* diffusion of the pair of substitutional Mo and a vacancy on Al sites in bulk L12 Al3Sc: DFT (r2SCAN) (remark: not checked against measurements) migration barrier Em 2.04 eV
* cubic RhAl (Pm-3m), silicon diffusion via vacancies, Si substituting for Rh together with an Rh vacancy as the initial state, whose lowest-energy solute-vacancy complex places Si on an Al site: DFT (r2SCAN) (remark: not checked against measurements; an upper bound; activation energies built on it missed their lab check) activation energy for migration in three dimensions 3.00 eV, peak energy of the highest impurity–vacancy exchange step, measured from the most strongly bound impurity–vacancy pair 0.99 eV
* cubic Sc2O3, fluorine–vacancy pair moving on the oxygen sublattice, path: the lowest for long-range travel, charge +3: DFT (r2SCAN) (remark: the pair may not be bound; not checked against measurements) diffusion barrier 1.12 eV
* ZrB2 (P6/mmm), Be migration by the vacancy mechanism, on Zr's site, paired with a vacancy of Zr: DFT (r2SCAN) (remark: not checked against measurements; an upper bound; activation energies built on it missed their lab check) activation energy for migration within the (001) plane 4.45 eV, peak energy of the highest impurity–vacancy exchange step, measured from the most strongly bound impurity–vacancy pair 0.64 eV
* face-centered cubic Au, niobium–vacancy pair moving on the gold sublattice, path: the lowest for long-range travel: RPBE diffusion barrier 1.49 eV
* cubic RuTi (Pm-3m), cadmium diffusion via vacancies, occupying the Ru lattice site, associated with a missing Ru atom: optB86b-vdW on r2SCAN geometries (remark: not checked against measurements; an upper bound; activation energies built on it missed their lab check) activation energy for migration in three dimensions 3.89 eV, peak energy of the highest impurity–vacancy exchange step, measured from the most strongly bound impurity–vacancy pair 1.51 eV
* hexagonal V2AlC (P6_3/mmc), diffusion of interstitial tungsten: DFT (r2SCAN) (remark: not checked against measurements; a structure wasn't relaxed in its final electronic state) activation energy for migration within the (001) plane 1.21 eV, upper bound on the migration barrier for three-dimensional diffusion 4.61 eV, dissolution energy of W at the rate-limiting saddle point (reference: bulk tungsten) 5.99 eV, energy of the true interstitial relative to the lowest-energy configuration, in which it occupies a host site 0.37 eV, activation energy for migration as a true interstitial, with no stop on a host atom's site 0.99 eV
* cubic OsAl (Pm-3m), beryllium diffusion via vacancies, occupying the Al lattice site, associated with a missing Al atom: DFT (r2SCAN) (remark: not checked against measurements; an upper bound; activation energies built on it missed their lab check) activation energy for migration in three dimensions 3.82 eV, peak energy of the highest impurity–vacancy exchange step, measured from the most strongly bound impurity–vacancy pair 3.14 eV
* trigonal Ni2Al3 (P-3m1), lithium diffusion via vacancies, occupying the Al lattice site, associated with a missing Al atom: PBEsol on r2SCAN geometries (remark: not checked against measurements; an upper bound; activation energies built on it missed their lab check) activation energy for migration within the (001) plane 0.85 eV, upper bound on the migration barrier for three-dimensional diffusion 1.22 eV, peak energy of the highest impurity–vacancy exchange step, measured from the most strongly bound impurity–vacancy pair 0.29 eV
* zinc-blende GaAs, diffusion of interstitial nitrogen, path: the lowest for long-range travel, charge -1: hybrid DFT (HSE06) diffusion barrier 1.72 eV
* Pd2Si (P-62m), Sn migration by the interstitial mechanism: RPBE on r2SCAN geometries (remark: not checked against measurements; a lower, disordered structure isn't counted) Em along [001] 2.60 eV, activation energy for migration in three dimensions 2.70 eV, dissolution energy of Sn at the rate-limiting saddle point (reference: bulk tin) 3.11 eV
* ZrSi2 (Cmcm), Al migration by the vacancy mechanism, on Si's site, paired with a vacancy of Si, axes c < a < b: DFT (r2SCAN) (remark: not checked against measurements; activation energies built on it missed their lab check) Em along [001] 1.34 eV, upper-bound migration barrier for diffusion in the (010) plane 1.36 eV, upper bound on the migration barrier for three-dimensional diffusion 2.08 eV, peak energy of the highest impurity–vacancy exchange step, measured from the most strongly bound impurity–vacancy pair 1.02 eV
* NbB2 (P6/mmm), Be migration by the interstitial mechanism: PBEsol on r2SCAN geometries (remark: not checked against measurements) activation energy for migration within the (001) plane 1.39 eV, activation energy for migration in three dimensions 1.58 eV, dissolution energy of Be at the rate-limiting saddle point (reference: bulk beryllium) 6.57 eV, energy of the true interstitial relative to the lowest-energy configuration, in which it occupies a host site 0.74 eV, activation energy for migration as a true interstitial, with no stop on a host atom's site 0.65 eV
* hexagonal Ti (P6_3/mmc), scandium diffusion via vacancies, occupying the Ti lattice site, associated with a missing Ti atom: optB86b-vdW on r2SCAN geometries (remark: not checked against measurements; a structure wasn't relaxed in its final electronic state) activation energy for migration in three dimensions 0.57 eV, peak energy of the highest impurity–vacancy exchange step, measured from the most strongly bound impurity–vacancy pair 0.24 eV, vacancy–solute binding energy, positive for attraction 0.15 eV
* fcc Ni, chromium–vacancy pair moving on the nickel sublattice, path: the lowest for long-range travel: RPBE diffusion barrier 1.01 eV
* cubic NiSi2 (Fm-3m), sodium diffusion via vacancies, occupying the Si lattice site, associated with a missing Si atom: DFT (r2SCAN) (remark: not checked against measurements; activation energies built on it missed their lab check) activation energy for migration in three dimensions 1.48 eV, peak energy of the highest impurity–vacancy exchange step, measured from the most strongly bound impurity–vacancy pair 1.48 eV
* Al (Fm-3m), Cu migration by the vacancy mechanism, on Al's site, paired with a vacancy of Al: PBEsol on r2SCAN geometries (remark: not checked against measurements) activation energy for migration in three dimensions 0.59 eV, peak energy of the highest impurity–vacancy exchange step, measured from the most strongly bound impurity–vacancy pair 0.59 eV, vacancy–solute binding energy, positive for attraction -0.03 eV
* diffusion of the pair of substitutional Cu and a vacancy on Si sites in bulk tetragonal MoSi2: RPBE (remark: the same calculation in r2SCAN missed its lab check) migration barrier Em 0.49 eV
* Ti3SiC2 (P63/mmc), Mn migration by the vacancy mechanism, on Si's site, paired with a vacancy of Si: PBEsol on r2SCAN geometries (remark: not checked against measurements; activation energies built on it missed their lab check) activation energy for migration within the (001) plane 0.87 eV, peak energy of the highest impurity–vacancy exchange step, measured from the most strongly bound impurity–vacancy pair 0.59 eV
* tetragonal HfSiO4 (I4_1/amd), diffusion of interstitial titanium, path: the lowest for long-range travel along one line, charge +4: hybrid DFT (HSE06) (remark: depends on the cell's size; not checked against measurements) diffusion barrier 1.13 eV
* V2N (P-31m), Zn migration by the interstitial mechanism: RPBE on r2SCAN geometries (remark: not checked against measurements) activation energy for migration within the (001) plane 1.33 eV, activation energy for migration in three dimensions 2.46 eV, dissolution energy of Zn at the rate-limiting saddle point (reference: bulk zinc) 6.48 eV
* Ni2Si (Pnma), Ca migration by the vacancy mechanism, on Ni's site, paired with a vacancy of Ni, axes b < a < c: PBEsol on r2SCAN geometries (remark: not checked against measurements; an upper bound; activation energies built on it missed their lab check) Em along [100] 1.76 eV, upper bound on the migration barrier for three-dimensional diffusion 2.02 eV
* diffusion of the pair of substitutional S and a vacancy on Al sites along the coincidence interface of Al3Sc(111) with Si-terminated 3C-SiC(111), surface cell ratio 4:13, misorientation 13.9°, ε1 = 4.1% and ε2 = 4.1% in SiC: DFT (r2SCAN) (remark: this method missed its lab check; an idealized interface; a lower path may exist) activation energy for migration along [10-1] 2.01 eV, activation energy for migration along [-12-1] 2.01 eV, migration barrier along the easiest direction, referenced to bulk 0.61 eV, migration barrier in the easiest direction minus the bulk's, plus the segregation energy -1.67 eV
* trigonal W2C (P-31m), diffusion of interstitial indium: DFT (r2SCAN) (remark: not checked against measurements) activation energy for migration within the (001) plane 0.94 eV, activation energy for migration in three dimensions 2.36 eV, dissolution energy of In at the rate-limiting saddle point (reference: bulk indium) 8.85 eV